Calculations on AuCuGe (P6_3/mmc) with DFT-r2SCAN yield a theoretical density of 10.77 g/cm3, a decomposition energy ΔEd (compound minus competing phases) of 217 meV atom⁻¹, an E_coh of 3.55 eV/atom and an electronic density of states at the Fermi level N(EF) of 0.25 per eV per atom.
With DFT-r2SCAN, we obtain for TiCrMnC (P4/nmm) a theoretical density of 5.77 g/cm3, a decomposition energy ΔEd (compound minus competing phases) of 53 meV atom⁻¹, an E_coh of 5.19 eV/atom and an electronic density of states at the Fermi level N(EF) of 0.35 per eV per atom.
With DFT-r2SCAN, we obtain for MoBa2N2 (I4/mmm) a theoretical density of 5.72 g/cm3, a decomposition energy ΔEd (compound minus competing phases) of 410 meV atom⁻¹, an E_coh of 4.31 eV/atom and an electronic density of states at the Fermi level N(EF) of 0.23 per eV per atom.
With r2SCAN+rVV10, we obtain for HfZrSn2O6 (P21/c) a theoretical density of 7.28 g/cm3, a decomposition energy ΔEd (compound minus competing phases) of 26 meV atom⁻¹ and an E_coh of 6.53 eV/atom.
With DFT-r2SCAN, we obtain for MgO (Pa-3) a theoretical density of 3.01 g/cm3 and an E_coh of 4.90 eV/atom. In experiments on MgO (Fm-3m), the cohesive energy is 1000 kJ/mol (not a direct heat of vaporisation). In experiments on MgO (periclase, Fm-3m), the density is 3.58 g/cm³ (298 K).
Calculations on Ga2GeO5 (P-1) with DFT-r2SCAN yield a theoretical density of 5.74 g/cm3, a decomposition energy ΔEd (compound minus competing phases) of 12 meV atom⁻¹ and an E_coh of 4.94 eV/atom. As measured, Ga2GeO5 (Pnnm) has a density of 4.98 g/cm³.
With DFT-r2SCAN, we obtain for CoFe2 (P-3m1) a theoretical density of 8.24 g/cm3, a decomposition energy ΔEd (compound minus competing phases) of 49 meV atom⁻¹, an E_coh of 4.80 eV/atom and an electronic density of states at the Fermi level N(EF) of 0.35 per eV per atom.
Calculations on Ga3MnTi4 (P4/mmm) with DFT-r2SCAN yield a theoretical density of 6.04 g/cm3, a decomposition energy ΔEd (compound minus competing phases) of 65 meV atom⁻¹, an E_coh of 4.23 eV/atom and an electronic density of states at the Fermi level N(EF) of 0.75 per eV per atom.
Calculations on NbSnBaN3 (Cc) with DFT-r2SCAN yield a theoretical density of 4.83 g/cm3, a decomposition energy ΔEd (compound minus competing phases) of 120 meV atom⁻¹ and an E_coh of 5.12 eV/atom.
Calculations on La2GeTe4 (Pnma) with r2SCAN+rVV10 yield a theoretical density of 5.99 g/cm3, a decomposition energy ΔEd (compound minus competing phases) of 158 meV atom⁻¹ and an E_coh of 4.47 eV/atom.
Calculations on Cs2CuO3 (Cmcm) with DFT-r2SCAN yield a theoretical density of 4.71 g/cm3, a decomposition energy ΔEd (compound minus competing phases) of 205 meV atom⁻¹ and an E_coh of 3.23 eV/atom.
With DFT-r2SCAN, we obtain for AlCo4MoTi2 (P4/mmm) a theoretical density of 7.28 g/cm3, a decomposition energy ΔEd (compound minus competing phases) of 69 meV atom⁻¹, an E_coh of 5.02 eV/atom and an electronic density of states at the Fermi level N(EF) of 0.42 per eV per atom.
With DFT-r2SCAN, we obtain for La4O5 (P-3m1) a theoretical density of 6.39 g/cm3, a decomposition energy ΔEd (compound minus competing phases) of 10 meV atom⁻¹, an E_coh of 6.72 eV/atom and an electronic density of states at the Fermi level N(EF) of 0.06 per eV per atom.
Calculations on Ta2CoO7 (C222) with r2SCAN+U+rVV10 yield a theoretical density of 7.02 g/cm3 and a decomposition energy ΔEd (compound minus competing phases) of 78 meV atom⁻¹.
With DFT-r2SCAN, we obtain for In7Si2 (P2_1/m) a theoretical density of 6.19 g/cm3, an E_coh of 2.90 eV/atom and an electronic density of states at the Fermi level N(EF) of 0.31 per eV per atom.
Calculations on Al8Co2Fe3 (I-43m) with DFT-r2SCAN yield a theoretical density of 4.95 g/cm3, a decomposition energy ΔEd (compound minus competing phases) of 110 meV atom⁻¹, an E_coh of 4.24 eV/atom and an electronic density of states at the Fermi level N(EF) of 0.46 per eV per atom.
With DFT-r2SCAN, we obtain for Al2Ni2ScSi (P6/mmm) a theoretical density of 4.81 g/cm3, a decomposition energy ΔEd (compound minus competing phases) of 86 meV atom⁻¹, an E_coh of 4.86 eV/atom and an electronic density of states at the Fermi level N(EF) of 0.41 per eV per atom.
With DFT-r2SCAN, we obtain for ScLa2N3 (C2/m) a theoretical density of 6.19 g/cm3 and an E_coh of 6.05 eV/atom.
With DFT-r2SCAN, we obtain for ZnGeF4 (P2_1) a theoretical density of 3.88 g/cm3, a decomposition energy ΔEd (compound minus competing phases) of 43 meV atom⁻¹ and an E_coh of 3.85 eV/atom.
With DFT-r2SCAN, we obtain for LaSr2SbO6 (P2_1/c) a theoretical density of 5.85 g/cm3, a decomposition energy ΔEd (compound minus competing phases) of -5 meV atom⁻¹ and an E_coh of 5.56 eV/atom. Measurements on LaSr2SbO6 (cubic, Fm-3m) find a density of 5.91 g/cm³.
With r2SCAN+rVV10, we obtain for YZr2NbFe8 (P-4m2) a theoretical density of 7.57 g/cm3, a decomposition energy ΔEd (compound minus competing phases) of 35 meV atom⁻¹, an E_coh of 5.29 eV/atom and an electronic density of states at the Fermi level N(EF) of 0.66 per eV per atom.
With DFT-r2SCAN, we obtain for V12Mo3C14 (P63/mcm) a theoretical density of 6.38 g/cm3, an E_coh of 6.70 eV/atom and an electronic density of states at the Fermi level N(EF) of 0.344 per eV per atom.
Calculations on Fe3Cu2S3 (I-4m2) with DFT-r2SCAN yield a theoretical density of 5.32 g/cm3, a decomposition energy ΔEd (compound minus competing phases) of 345 meV atom⁻¹, an E_coh of 3.91 eV/atom and an electronic density of states at the Fermi level N(EF) of 0.58 per eV per atom.
With DFT-r2SCAN, we obtain for BaSiBi (P1) a theoretical density of 5.68 g/cm3, a decomposition energy ΔEd (compound minus competing phases) of 155 meV atom⁻¹, an E_coh of 3.57 eV/atom and an electronic density of states at the Fermi level N(EF) of 0.10 per eV per atom.